First-principles data

compound  symmetry  theory  result
InTi5  #38  MACE-MPA-0 (machine-learned potential)  shear modulus (VRH average) 27.09 GPa; E_Hill 74.94 GPa; Voigt-Reuss-Hill Poisson ratio ν_VRH 0.383; longitudinal acoustic velocity (polycrystalline average) 5.122 km/s; polycrystalline shear wave velocity 2.229 km/s; Debye temperature from elastic constants 286.1 K
Al3As2Ga2Sb3  #160  PET-OMAD-S+D3(BJ) (machine-learned potential)  shear modulus (VRH average) 28.53 GPa; E_Hill 73.71 GPa; single-crystal elastic constant C11 100.1 GPa; single-crystal elastic constant C12 38.79 GPa; single-crystal elastic constant C13 34.96 GPa; single-crystal elastic constant C33 114.1 GPa
Mo4Pd3Pt5  #5  EAM (force field)  shear modulus (VRH average) 33.29 GPa; E_Hill 94.36 GPa; largest normal-mode wavenumber at the simulation cell's Brillouin-zone center 206.7 cm-1; mixing enthalpy with respect to Immm MoPt2 and Immm MoPd2 15.18 meV atom⁻¹; Voigt-Reuss-Hill Poisson ratio ν_VRH 0.417; longitudinal acoustic velocity (polycrystalline average) 3.951 km/s
Ga3Ir2Mg3Rh  #189  DFT (PBEsol)  shear modulus (VRH average) 57.79 GPa; E_Hill 151.7 GPa; single-crystal elastic constant C11 237.7 GPa; single-crystal elastic constant C12 117.3 GPa; single-crystal elastic constant C13 88.21 GPa; single-crystal elastic constant C33 175.5 GPa